DFT results

Task: estimate the PET-OMat-S (machine-learned potential) result for Pd2Ni2GeSi3 (No. 6).
Answer: G_Hill 55.95 GPa and Hill-averaged Young's modulus 148.5 GPa

Task: estimate the PBE+D3 result for rubidium gold oxide (RbAu3O2) (No. 164).
Answer: harmonic average of the effective mass of holes over crystal directions 0.612 mₑ

Task: estimate the PBE+D3 result for indium gallium phosphide (In2GaP3) (No. 8) (Cm ordering).
Answer: harmonic average of the effective mass of holes over crystal directions 0.181 mₑ

Task: estimate the DFT-PBEsol result for SiGe5N8 (No. 82) (ε_biax = +0.75% in the (001) plane).
Answer: ε_zz (z normal to the (001) plane) -0.852 %

Task: estimate the MACE-MPA-0 (machine-learned potential) result for gamma-TiH (No. 131).
Answer: cell volume per atom 10 Å^3/atom

Task: estimate the DFT-PBE result for copper indium fluoride (CuInF4) (No. 65) (applied [010]–[100] shear of +3.6%).
Answer: calculated VBM–CBM gap 0.0 eV

Task: estimate the PET-MAD-S 1.6+D3(BJ) (machine-learned potential) result for wurtzite InN (No. 186) (-2.25% biaxial (10-10) strain at constant perpendicular cell length).
Answer: ΔE vs. the undeformed cell 16.06 meV/atom and mean in-plane stress σ_∥ (positive = tensile) -7.828 GPa

Q: What does PBE0 give for SnGeTe2 (R3m)?
A: The calculated E_g (direct) is 0.982 eV.